Simulation summary

[ωB97M-V/SMD//B3LYP-D4] Si-Si bond-breaking attack of OH⁻(aq) on the SiHF2-SiH3 cluster model of silicon, 3 further explicit waters, etchant at 1 mol/L, associative path (remark: this method missed its lab check; the change with temperature is unreliable): ΔG‡ at 80 °C (maximum rise in G from the reactants or any prior minimum) = 46.1 kJ mol⁻¹, log10 of the Eyring rate constant per bond (s⁻¹) at 80 °C and 1 M etchant = 6.0
[rev-vdW-DF2//r²SCAN+rVV10] hydroxylated monoclinic HfO2 (001) surface with 7.6 bridging OH/nm², after uptake of 3.8 HF/nm², reaction HF(g) → HF(surface, split or whole), 1.05 nm² cell (remark: not checked against measurements): integral reaction energy at this coverage, averaged from zero coverage = -1.41 eV, avg. reaction energy, initial coverage 1.9 nm⁻², final coverage as stated = -1.29 eV
[optB88-vdW//rev-vdW-DF2] CH3CHCH2N(CH3)CH3* → CH3CHCH2* + N(CH3)2* on Al-terminated θ-CuAl2(001) (remark: the same calculation in rev-vdW-DF2 missed its lab check): forward activation barrier from the adsorbed reactant = 1.03 eV
[rev-vdW-DF2] SiH4 adsorbate on NiSi2(111), Si-terminated (remark: this method missed its lab check): adsorption energy, with more negative values meaning stronger binding = -0.21 eV
[LDA on r²SCAN+rVV10 geometries] vacancy of Li at the 180° domain wall on (11-20) in R3c LiNbO3, the Y wall, charge -1, defect at (0.25, 0.25, 0.25) of the non-polar parent's rhombohedral cell, one defect per 82 Å² of wall (remark: not checked against measurements; uncorrected for its images' field, which can attract the wall): energy barrier for the domain wall to step through the defect in the easier direction = 0.099 eV, migration barrier for the domain-wall step through the defect, harder direction = 0.148 eV, overall DW propagation barrier across the defect site (easier direction) = 0.227 eV, overall migration barrier of the domain wall past the defect in the harder direction = 0.230 eV
[PBEsol] otherwise clean Si(001)-2×1, band of the Ge-Si stretch of SiH bonded to Ge and two Si (mixed with the motion of the slab's own bonds; one mode per cell) at the reacting site after the step SiH2* → SiH* + H* (bridging neighbouring atoms of two dimers in one row (Si and Ge)), 2.4 nm² cell (remark: the product may have lower forms): mean bond length ⟨r⟩ of the stretching bonds = 2.422 Å
[HSE06 ΔSCF on r²SCAN geometries] InGaZnO4 in a low-density amorphous state at 4.75 g/cm³, In atom (neighbours O at 2.02, 2.06, 2.07 and 2.11 Å; nearest metal Ga at 3.13 Å; 2.48 Å from the defect) at an O vacancy (charge +2; the missing O was bonded to 1 In and 2 Ga; nearest metals In at 2.5 Å, Ga at 2.6 Å, Ga at 2.8 Å, Zn at 3.3 Å and Zn at 3.3 Å) (remark: not checked against measurements; a learned potential made the glass; without the cell's charged background, about 0.2 eV higher per unit of positive charge): In 3d binding energy relative to the average for indium in the defect-free film = 0.96 eV
[LDA] ZB AlN containing 8.33% lanthanum (cation basis), stress-free, one quasi-random Al44La4N48 cell (remark: not checked against measurements): E − Ewz = 14.6 meV per formula unit
[harmonic transition-state theory on rev-vdW-DF2] elementary step AlBrI2* + * → AlI2* + Br* on Al3Ta(110) with Al termination (remark: this method missed its lab check on barriers): log10(kf/s⁻¹) at 200 °C = 8.4, log10(kf/s⁻¹) at 300 °C = 9.1, log10(kf/s⁻¹) at 400 °C = 9.6, log10 of the reverse rate coefficient in s⁻¹ per surface site at 300 °C, for unit coverages of the reacting species = 11.6, base-10 logarithm of the reactive sticking coefficient at 300 °C = 0.0
[HISS] V_O defect in the interface region of a-Al2O3 on a-InGa3Zn2O8, 5.1 Å into the amorphous Al2O3 from interface 2, total charge 0, reaction: the O vacancy + H2 → 2 H on its cations (remark: one path at one site in one model; not checked against measurements): energy of the transition state with respect to the neutral site plus free H2 = 1.47 eV, final-state energy relative to the isolated neutral site and gas-phase H2 = -0.60 eV
[ωB97M-V/SMD//B3LYP-D4] first intermediate along the reaction coordinate for breaking the Si-N bond of Si(OH)3-NHSi(OH)3 (a cluster representing silicon nitride) with OH⁻ in aqueous medium, 3 further explicit waters, etchant at 1 mol/L, associative path; at this point: adduct: Si-N Wiberg bond order (bond to the leaving group) = 0.71, partial charge on the central Si from IAO population analysis = 1.82 e, IAO charge q(N) of the leaving atom = -1.21 e
[PBEsol ΔSCF on r²SCAN+rVV10 geometries] adsorbate-free Mo(110), Cl atom (in Cl3Ta; bonded to Ta, and to 2 Mo of the surface) of reacted TaCl5 (split into Cl3Ta (on Mo) and 2 × Cl (on Mo)), coverage 0.89 per nm² (remark: its lab check passed, but had no case like this; other products may be lower): Cl 2p3/2 binding energy (referenced to the Fermi level, calibrated to one measured line) = 199.54 eV